alpha-GeSe (Pnma), C on Se's site, in the growth that favours it most, with chemical potentials relative to the elements of 0 eV for C and -0.45 eV for Se by r2SCAN+rVV10 with HSE06 band edges (remark: not checked against measurements) => E_form at the VBM (q = 0) 3.63 eV, E_form at the VBM (q = -1) 3.90 eV, E_form at the VBM (q = -2) 4.10 eV, formation energy ΔE_f with the Fermi level at the center of the bandgap 2.75 eV
cubic germanium (Ge) (Fd-3m), recoiling Ge atom, struck atom bonded to 4 Ge, 27.1 eV transferred, single event, 144 atoms per cell, 0 K, initial momentum along [0.69 1 -0.38], 54° off the direction to a bonded atom, Ge lying 4.5 Å downrange at a lateral offset of 1.3 Å by r2SCAN molecular dynamics => E_pot(t = 59.95 fs) − E_pot(perfect crystal) 10.30 eV, E_pot(t = 88.25 fs) − E_pot(perfect crystal) 13.74 eV, E_pot(t = 133.49 fs) − E_pot(perfect crystal) 17.55 eV, E_pot(t = 200.87 fs) − E_pot(perfect crystal) 20.75 eV, E_pot(t = 299.93 fs) − E_pot(perfect crystal) 15.93 eV, E_pot(t = 443.25 fs) − E_pot(perfect crystal) 14.35 eV
reaction HSO2(g) + e⁻ → SO2⁺(g) + H⁻(g) + e⁻ by ωB97M-V//ωB97X-D3(BJ) (remark: not checked against measurements) => thermochemical onset at 0 K 12.32 eV
Ge-H oxidation step for SiGe in aqueous PAA (peracetic acid) modeled with the GeH2(SiH3)-H cluster, +3 explicit H2O, 1 M etchant, 1-step oxidation by r2SCAN-D4/SMD//B3LYP-D4 (remark: this method missed its lab check; B3LYP-D4 and ωB97M-V disagree, so the saddle may be misplaced; ωB97M-V's barriers for Ge and SiGe are far above those from measured etch rates) => ΔG‡(25 °C, largest rise from reactants or any earlier minimum) 71.0 kJ mol⁻¹, log10 of the Eyring rate constant per bond (s⁻¹) at 25 °C and 1 M etchant 0.4
InGaZnO4 quenched into the amorphous state at 3 K ps⁻¹, O atom (neighbours Ga at 1.84 Å (which has 4 O), Ga at 1.85 Å (4 O), Zn at 2.06 Å (5 O); H at 2.27 Å; 2.27 Å from the defect) at an O vacancy holding one H (charge -1; as H on metal; the missing O was bonded to 3 In; nearest metals In at 1.9 Å, In at 1.9 Å, In at 2.0 Å, Zn at 2.9 Å and Ga at 3.5 Å) by LAK ΔSCF on r2SCAN geometries (remark: not checked against measurements; a learned potential made the glass; metals trap two of the electrons, and in HSE06 such forms are almost never as stable as charge +1; includes a lasting rearrangement of the glass; without the cell's charged background, about 0.2 eV higher per unit of positive charge) => O 1s core-level shift (CLS) from the mean O binding energy in the pristine film -0.10 eV
wurtzite gallium nitride (P6_3mc), manganese-on-gallium substitution, charge -1, spin 5/2, about C3v symmetry, nucleus: Ga with 4 N at 1.95 Å, 5.18 Å from the atom with the most spin by r2SCAN on HSE06 geometries => ⁶⁹Ga nuclear quadrupole coupling eQV_zz/h -1.34 MHz, Voronoi spin population of the atom 0.002 electrons
reaction NiBr2(g) → NiBr(g) + Br(g) by ωB97M-V//ωB97X-D3(BJ) (remark: not checked against measurements) => 0 K bond dissociation energy 3.01 eV
subsurface interstitial C under the Si-terminated NbSi2(10-12) surface, 1.0 C atoms/nm², most stable site up to 2.15 Å deep by rev-vdW-DF2 (remark: a host atom moved far off its site) => vibrational wavenumber of C in the frozen host (lowest of its three modes) 367 cm^-1, middle of three vibrational eigenfrequencies with only the C atom free to move 563 cm^-1, frozen-host frequency of the hardest of the three vibrational modes of the carbon atom 625 cm^-1
BaSnO3 perovskite, (001) film at 0% biaxial strain, space group Pm-3m by DD-PBE0 on r2SCAN+rVV10 geometries (remark: not checked against measurements) => computed band gap E_g 2.90 eV
Rh (fcc) Σ=5 symmetric tilt GB, GB plane (310), rotation axis [001] by RPBE (remark: not checked against measurements) => separation work 3.25 J/m^2
gas-phase reaction Ta(NtBu)(NEt2)3 + H2O → Ta(NtBu)(NEt2)2(OH) + HNEt2 by PBE0-D3(BJ) => transition-state imaginary wavenumber (magnitude) 807 cm^-1, O-H distance of the breaking bond at the TS 1.142 Å, Ta-N distance of the breaking bond at the TS 2.174 Å, N···H separation in the TS structure for the nascent bond 1.366 Å, Ta···O separation in the TS structure for the nascent bond 2.297 Å
Si(100)-(2×1), with one H on each dimer atom, gain peak (mostly the umbrella of CH3 bonded to C) in the infrared difference spectrum (after less before, reacting groups only, field normal to the surface, 20 cm-1 line width) of the step Si-H* + Hf(NEtMe)4 → Si-Hf(NEtMe)3* + HNEtMe, 1.2 nm² cell by r2SCAN+rVV10 (remark: not checked against measurements; this method's intensities are noisy on Si and Ge, and weak ones by twofold or more; the product may have lower forms) => IR intensity gain per cell, expressed as a single line of equal peak height 9.7 km/mol
the reaction Ru(C2H5)Cp(CO)* → Ru(C2H5)(CO)* + (Cp)* on Ru(10-15) by rev-vdW-DF2 (remark: this method missed its lab check; the barrier may be too low, as DFT didn't follow the whole path; the barrier may be far too high, as the path may not begin at the reactant's lowest pose) => forward activation barrier from the adsorbed reactant 0.46 eV
clean Cu(100), ordered monolayer of the sulfonic acid C18H38O3S (R-SO3H → RSO3* + ½ H2, R = octadecyl), molecular coverage 5.26 nm⁻², 2 per periodic cell by r2SCAN+rVV10 on rev-vdW-DF2 geometries (remark: this kind of calculation missed its lab check; such changes were mostly too negative) => WF shift vs. uncoated substrate -0.62 eV
dissociative electron capture by gaseous InH3 to give InH2 + H⁻ by PBE0-D3(BJ)//ωB97X-D3(BJ) (remark: not checked against measurements) => thermochemical onset at 0 K 2.33 eV
SiC (polytype 3C, space group F-43m, dopant Sb, Si-site dopant occupancy 6.25%, concentration 3.0×10²¹ cm⁻³), neutral dopants on a regular lattice, r2SCAN cell of the dopant-free crystal, SOC off by r2SCAN (remark: the same calculation in HSE06 missed its lab check) => optical effective mass for the same electron doping modeled by a rigid Fermi-level shift in the undoped host 0.413 mₑ, unscreened free-carrier plasma energy from rigid filling of the undoped host's conduction bands to the same electron concentration 3.18 eV
gaseous PdOF, name: fluorooxopalladium by ωB97M-V without VV10//ωB97X-D3(BJ) (remark: not checked against measurements) => average static electronic dipole polarizability 5.31 Å3
the reactant complex of the gas-phase oxidative addition MoCl4 + H2O → MoH(OH)Cl4, triplet by PW6B95-D3(BJ)//ωB97X-D3(BJ) (remark: not checked against measurements) => relative enthalpy at 298 K (vs. separated reactants) -57.5 kJ mol⁻¹
aqueous cleavage of the Si-O bond of Si(OSi(OH)3)(OH)2-OSi(OH)3 (a cluster model of SiO2) by HF, 1 M etchant, 3 more waters treated explicitly, associative channel by PBE0-D3(BJ)/SMD//B3LYP-D4 (remark: this method missed its lab check) => ΔG‡(25 °C, largest rise from reactants or any earlier minimum) 53.5 kJ mol⁻¹, log10 of the Eyring rate constant per bond (s⁻¹) at 25 °C and 1 M etchant 3.4
bare NiSi(010), in the setting Pnma, whose b is the shortest axis, surface Ni atom (bonded to 5 Si, and to Al of the adsorbate; 0.1 Å below the adsorbate-free surface's top heavy atom) beside reacted AlEt3 (split into C4H10Al (on Ni) and C2H5 (on Si)), coverage 0.89 per nm² by PBEsol ΔSCF on r2SCAN+rVV10 geometries (remark: its lab check passed, but had no case like this; the thin slab distorts; the surface is metastable, as it has a lower form; other products may be lower) => Ni 2p3/2 binding energy shift relative to the substrate peak -0.52 eV
clean m-HfO2(-111), surface Hf atom (bonded to 6 O, and to Xe of the adsorbate; 1.2 Å below the adsorbate-free surface's top heavy atom) beside reacted XeF2 (split into Xe (on Hf) and 2 × F (on Hf)), at a coverage of 0.76/nm² by HSE06 ΔSCF on r2SCAN+rVV10 geometries (remark: its lab check passed, but had no case like this; its calibration, in a metal, may not carry over; other products may be lower; less sure for a transition metal in a compound) => Hf 4f7/2 binding energy (referenced to the vacuum level of the adsorbate-free surface, calibrated to one measured line) 21.76 eV
zinc-blende InAs (F-43m), Zr on In's site, charge +1, no free-carrier scattering by r2SCAN + T-matrix and Boltzmann transport (remark: this method missed its lab check on dopants that give free carriers; the defect's scattering is probably a little low; the host's gap nearly or wholly closes in this functional) => 300 K lattice thermal conductivity at a defect density of 1E17 cm-3 24.2 W/(m K), κ_ph (T = 300 K, n_def = 1 × 10¹⁸ cm⁻³) 24.0 W/(m K), phonon thermal conductivity at 300 K and a defect density of 1 × 10¹⁹ cm⁻³ 22.4 W/(m K), κ_ph (T = 300 K, N_def = 1 × 10²⁰ cm⁻³) 15.5 W/(m K), lattice thermal conductivity κ_L (300 K, 1e21 defects/cm³) 7.33 W/(m K)
bare cubic TaN(100), distorted, butylphosphonic acid adsorbed, simulation cell cross-section 1.54 nm² by optB88-vdW//r2SCAN+rVV10 (remark: not checked against measurements; a structure isn't fully relaxed; its electronic state is in doubt; the adsorbed molecule has all but reacted; the ideal slab's distortion is peculiar to this cell) => E_ads of the molecule (negative = bound) -2.55 eV
trigonal Pd2Al3 (P-3m1), palladium antisite on the aluminum site, mult. 1, site sym. -3m. by r2SCAN => relaxation volume in a 135-site supercell 2.8 Å3, Q_Bader(Pd), antisite -0.58 e
aqueous [Al(H3SiO4)(OH)(H2O)4]⁺, octahedral, singlet, ligand bound by 1 O, protonated at O ×3; ligand, in any protonation state: silicate by ωB97M-V/SMD//B3LYP-D4 with no outer waters => Al partial atomic charge (IAO) 1.48 e, net charge on the H3SiO4 ligand from IAO population analysis -0.56 e, mean net charge per inner-sphere water molecule in the intrinsic atomic orbital basis 0.18 e, IAO partial charge of the OH ligand -0.63 e, charge of the most positive hydrogen atom in the intrinsic atomic orbital basis 0.444 e
Al(CH3CH(CH2)CH3)2* + TiCl4* → Al(CH3CH(CH2)CH3)2Cl* + TiCl3* on the Al-terminated Al3Ti(110) surface by harmonic transition-state theory on r2SCAN+rVV10//rev-vdW-DF2 (remark: the same calculation in rev-vdW-DF2 missed its lab check on barriers; may include the slab's own magnetism; further bonds break past the saddle) => 300 °C reverse rate constant per site at unit coverages, log10(k/s⁻¹) 8.0
clean Co(0001), ordered monolayer of the amine C4H11N (R-NH2 → RNH2*, R = butyl), molecular coverage 3.81 nm⁻², 1 per periodic cell by rev-vdW-DF2 (remark: this kind of calculation missed its lab check) => monolayer thickness (top atom of the uncoated surface to top atom of the molecules, excluding H) 5.1 Å
fluorinated α-phase Al2O3(0001) with 15.3 F per square nanometre, reaction Al(C2H5)* + 2 F* → Al vacancy + AlF2(C2H5)(g) at a top Al atom (originally bonded to 3 O and 3 F), 1.37 nm^2 surface supercell by HSE06-D3(BJ)//r2SCAN+rVV10 (remark: not checked against measurements) => energy change on desorption of the etch product 3.30 eV
clean Mo(110), reaction InMe3 → InMe2* + Me* (dissociative adsorption), periodic surface cell, 1.12 nm² by r2SCAN+rVV10 (remark: not checked against measurements; other bonds change too) => energy of the product relative to the separated reactants -4.39 eV
fluorinated rutile SnO2(110), with 4.7 terminal F and 4.7 bridging F per nm², band of the Sn-F stretch of F bonded to Sn (6 modes per cell), supercell cross-section 1.3 nm² by r2SCAN+rVV10 (remark: such values missed their lab check in r2SCAN+rVV10) => intensity-weighted average harmonic wavenumber 659 cm^-1
GaAs (F-43m), Mg on Ga's site at the Ga core of the perfect 60° dislocation, Burgers vector 1/2⟨110⟩, line along ⟨110⟩, glide plane (111), core structure: glide set, with a 5/7 ring and a single period, one defect per 16.0 Å of line by HSE06 on r2SCAN geometries (remark: the same calculation in r2SCAN missed its lab check in Si; includes the potential of a charged line, which depends on the cell) => dislocation binding energy of the defect with charge -1, positive if attractive 0.70 eV
Si3H8(ads) → SiH3SiH2(ads) + SiH3(ads) on Mo3Si(110) with Si termination by harmonic transition-state theory on optB88-vdW//rev-vdW-DF2 (remark: the same calculation in rev-vdW-DF2 missed its lab check on barriers; an adsorbate has partly split; an earlier saddle may be higher; it probably has a faster way to split) => 300 °C reverse rate constant per site at unit coverages, log10(k/s⁻¹) 2.0